Simulation summary

Task: estimate the r2SCAN meta-GGA result for amorphous Ge<sub>10</sub>Sb<sub>23</sub>Se<sub>67</sub> (remark: a learned potential made the glass).
Answer: static dielectric constant 19.2

Q: What does r2SCAN with HSE06's shift give for amorphous In<sub>12</sub>Ge<sub>30</sub>S<sub>58</sub> (remark: a learned potential made the glass; this method failed a lab check: Tauc gap, between like materials)?
A: The computed Tauc gap is 1.53 eV.

Q: What does r2SCAN meta-GGA give for amorphous (Ta<sub>2</sub>O<sub>5</sub>)<sub>0.31</sub>(La<sub>2</sub>O<sub>3</sub>)<sub>0.24</sub>(HfO<sub>2</sub>)<sub>0.45</sub> (remark: a learned potential made the glass)?
A: The static dielectric constant is 22.1.

Q: What does r2SCAN with HSE06's shift give for amorphous (SnO<sub>2</sub>)<sub>0.765</sub>(Al<sub>2</sub>O<sub>3</sub>)<sub>0.235</sub> (remark: a learned potential made the glass)?
A: The computed Tauc gap is 2.78 eV and the refractive index at 633 nm is 1.954.

Q: What does r2SCAN+rVV10 give for amorphous (SiO<sub>2</sub>)<sub>0.763</sub>(GeO<sub>2</sub>)<sub>0.161</sub>(Al<sub>2</sub>O<sub>3</sub>)<sub>0.075</sub> (remark: a learned potential made the glass)?
A: The density is 2.510 g/cm³, the Young's modulus is 61.1 GPa, the mean coordination of the cations is 4.01, the mean bond length is 1.657 Å and the formation energy is -2.77 eV/atom.

Q: What does r2SCAN+rVV10 give for amorphous Al30Si30Y26P14 oxide (remark: a learned potential made the glass)?
A: The density is 3.333 g/cm³, the Young's modulus is 87.1 GPa, the mean coordination of the cations is 4.79, the mean bond length is 1.910 Å and the formation energy is -3.19 eV/atom.

Q: What does r2SCAN meta-GGA give for amorphous Co59Fe30P11 (remark: a learned potential made the glass)?
A: The density is 8.078 g/cm³, the mean coordination is 12.5, the mean bond length is 2.528 Å and the formation energy is -0.0423 eV/atom.

Q: What does r2SCAN+rVV10 give for amorphous Zr<sub>0.64</sub>La<sub>0.16</sub>Al<sub>0.12</sub>Si<sub>0.08</sub>O<sub>0.835</sub>N<sub>0.683</sub> (remark: a learned potential made the glass)?
A: The density is 5.299 g/cm³, the Young's modulus is 134 GPa, the mean coordination of the cations is 5.66, the mean bond length is 2.174 Å and the formation energy is -2.64 eV/atom.

Task: estimate the r2SCAN+rVV10 result for amorphous (ZnO)<sub>0.429</sub>(HfO<sub>2</sub>)<sub>0.271</sub>(In<sub>2</sub>O<sub>3</sub>)<sub>0.13</sub>(SiO<sub>2</sub>)<sub>0.169</sub> (remark: a learned potential made the glass).
Answer: density 6.483 g/cm³, Young's modulus 104 GPa, mean coordination of the cations 5.02, mean bond length 2.026 Å and formation energy -2.47 eV/atom

Q: What does r2SCAN with HSE06's shift give for amorphous Al<sub>0.72</sub>Si<sub>0.28</sub>O<sub>1.213</sub>N<sub>0.285</sub> (remark: a learned potential made the glass)?
A: The computed Tauc gap is 5.16 eV and the refractive index at 633 nm is 1.707.

Q: What does r2SCAN+rVV10 give for amorphous Sn6Te74Se20 (remark: a learned potential made the glass)?
A: The density is 5.572 g/cm³, the Young's modulus is 17.8 GPa, the mean coordination is 2.32, the mean bond length is 2.764 Å and the formation energy is 0.0569 eV/atom.

Task: estimate the r2SCAN with HSE06's shift result for amorphous Ga49Si29Sn22 oxide (remark: a learned potential made the glass).
Answer: refractive index at 633 nm 1.796

Task: estimate the r2SCAN with HSE06's shift result for amorphous Y<sub>0.55</sub>Si<sub>0.38</sub>Al<sub>0.07</sub>O<sub>0.845</sub>N<sub>0.563</sub> (remark: a learned potential made the glass).
Answer: computed Tauc gap 4.16 eV and refractive index at 633 nm 2.022

Task: estimate the r2SCAN+rVV10 result for amorphous Si91Sr9 oxide (remark: a learned potential made the glass).
Answer: density 2.485 g/cm³, Young's modulus 65.7 GPa, mean coordination of the cations 4.19, mean bond length 1.750 Å and formation energy -3.00 eV/atom

Q: What does r2SCAN with HSE06's shift give for amorphous Al67Ta33 oxide (remark: a learned potential made the glass)?
A: The computed Tauc gap is 5.00 eV and the refractive index at 633 nm is 1.847.

Q: What does r2SCAN with HSE06's shift give for amorphous Si<sub>0.78</sub>B<sub>0.13</sub>Ca<sub>0.09</sub>O<sub>0.395</sub>N<sub>0.967</sub> (remark: a learned potential made the glass)?
A: The computed Tauc gap is 4.58 eV and the refractive index at 633 nm is 1.881.

Task: estimate the r2SCAN with HSE06's shift result for amorphous Si<sub>0.65</sub>Ca<sub>0.35</sub>O<sub>1.023</sub>N<sub>0.418</sub> (remark: a learned potential made the glass).
Answer: computed Tauc gap 5.47 eV and refractive index at 633 nm 1.735

Task: estimate the r2SCAN with HSE06's shift result for amorphous Si38Hf36La26 oxide (remark: a learned potential made the glass).
Answer: refractive index at 633 nm 1.859

Q: What does r2SCAN+rVV10 give for amorphous (In<sub>2</sub>O<sub>3</sub>)<sub>0.562</sub>(ZnO)<sub>0.297</sub>(WO<sub>3</sub>)<sub>0.141</sub> (remark: a learned potential made the glass)?
A: The density is 6.703 g/cm³, the Young's modulus is 99.6 GPa, the mean coordination of the cations is 5.35, the mean bond length is 2.109 Å and the formation energy is -1.81 eV/atom.

Q: What does r2SCAN meta-GGA give for amorphous Si<sub>0.74</sub>Y<sub>0.26</sub>O<sub>1.733</sub>N<sub>0.091</sub> (remark: a learned potential made the glass)?
A: The computed gap with tail states is 4.20 eV.

Q: What does r2SCAN meta-GGA give for amorphous (TiO<sub>2</sub>)<sub>0.78</sub>(Y<sub>2</sub>O<sub>3</sub>)<sub>0.22</sub> (remark: a learned potential made the glass)?
A: The static dielectric constant is 23.9.

Q: What does r2SCAN with HSE06's shift give for amorphous (Ga<sub>2</sub>O<sub>3</sub>)<sub>0.5</sub>(Ta<sub>2</sub>O<sub>5</sub>)<sub>0.5</sub> (remark: a learned potential made the glass)?
A: The computed Tauc gap is 4.83 eV and the refractive index at 633 nm is 1.974.

Task: estimate the r2SCAN with HSE06's shift result for amorphous (B<sub>2</sub>O<sub>3</sub>)<sub>0.53</sub>(Al<sub>2</sub>O<sub>3</sub>)<sub>0.47</sub> (remark: a learned potential made the glass).
Answer: computed Tauc gap 6.75 eV and refractive index at 633 nm 1.568

Task: estimate the r2SCAN with HSE06's shift result for amorphous Si<sub>13</sub>As<sub>31</sub>Se<sub>56</sub> (remark: a learned potential made the glass).
Answer: refractive index at 1550 nm 2.544

Task: estimate the r2SCAN+rVV10 result for amorphous (B<sub>2</sub>O<sub>3</sub>)<sub>0.265</sub>(CaO)<sub>0.529</sub>(Al<sub>2</sub>O<sub>3</sub>)<sub>0.206</sub> (remark: a learned potential made the glass).
Answer: density 2.731 g/cm³, Young's modulus 75.6 GPa, mean coordination of the cations 4.65, mean bond length 2.002 Å and formation energy -3.07 eV/atom

Q: What does r2SCAN with HSE06's shift give for amorphous As<sub>24</sub>Sb<sub>16</sub>Te<sub>36</sub>Se<sub>24</sub> (remark: a learned potential made the glass)?
A: The refractive index at 1550 nm is 4.009.

Task: estimate the r2SCAN meta-GGA result for amorphous Si<sub>11</sub>Te<sub>57</sub>S<sub>32</sub> (remark: a learned potential made the glass).
Answer: static dielectric constant 24.1

Q: What does r2SCAN with HSE06's shift give for amorphous Zr40La38Ba15Ge7 oxide (remark: a learned potential made the glass)?
A: The computed Tauc gap is 5.27 eV and the refractive index at 633 nm is 2.017.

Q: What does r2SCAN with HSE06's shift give for amorphous Ge<sub>12</sub>Se<sub>88</sub> (remark: a learned potential made the glass)?
A: The refractive index at 1550 nm is 2.534.

Q: What does r2SCAN+rVV10 give for amorphous Zr<sub>0.53</sub>Hf<sub>0.4</sub>La<sub>0.07</sub>O<sub>0.786</sub>N<sub>0.786</sub> (remark: a learned potential made the glass)?
A: The density is 7.511 g/cm³, the Young's modulus is 147 GPa, the mean coordination of the cations is 5.98, the mean bond length is 2.185 Å and the formation energy is -2.65 eV/atom.

Task: estimate the r2SCAN+rVV10 result for amorphous (HfO<sub>2</sub>)<sub>0.422</sub>(Lu<sub>2</sub>O<sub>3</sub>)<sub>0.205</sub>(ZrO<sub>2</sub>)<sub>0.373</sub> (remark: a learned potential made the glass).
Answer: density 8.158 g/cm³, Young's modulus 149 GPa, mean coordination of the cations 6.37, mean bond length 2.163 Å and formation energy -3.73 eV/atom

Task: estimate the r2SCAN meta-GGA result for amorphous Si<sub>73</sub>H<sub>27</sub> (at.%, density 2.068 g/cm³) (remark: a learned potential made the glass).
Answer: static dielectric constant 12.6